crystal; space group; method; remark; total magnetic moment per atom [μ_B/atom]
La2O(CN2)2; C2/c; r2SCAN+rVV10; -; 0.00
CuGa2Te4; I-42m; r2SCAN+rVV10; -; 0.00
Ti8N2H; C2/m; r²SCAN; -; 0.00
KSeH; R3m; HSE06+D3; -; 0.00
Ni3RhGa4; R3; GGA-PBEsol; -; 0.00
Sr4Zr3O10; Pbca; HSE; -; 0.00
Li2GeTe3; Cmc2_1; r²SCAN; -; 0.00
LiNpSb2; P4/nmm; r²SCAN; -; 0.00
YGa6; P4/nbm; r²SCAN; -; 0.00
DyAuIn2; Cmcm; r²SCAN; 4f moments left out; 0.00
Sr3Ag4Sb4; Immm; r²SCAN; -; 0.00
La4HfN5; I4; r²SCAN; -; 0.00
sodium trititanate (Na2Ti3O7); P2_1/m; r²SCAN; -; 0.00
SmCo2Ge2; I4/mmm; GGA-PBEsol; 4f moments left out; 0.00
W6Fe7 μ phase; -; r²SCAN; -; 0.00
LaZnGa3; I4mm; r²SCAN; -; 0.00
BaYCd4; P6/mmm; r²SCAN; -; 0.00
Sr2CuSi3; Fmmm; r²SCAN; -; 0.00
LaSeS; P2_1/c; r2SCAN+rVV10; -; 0.00
SrSc2S4; Pnma; r²SCAN; -; 0.00
Ba2GeP2; P2_1/c; r²SCAN; -; 0.00
Sr4Ti5Si4O22; C2/m; r²SCAN; -; 0.00
NaGaW2O8; C2/c; r2SCAN+U; -; 0.00
TmMn6Ge6; P6/mmm; r²SCAN; 4f moments left out; 0.00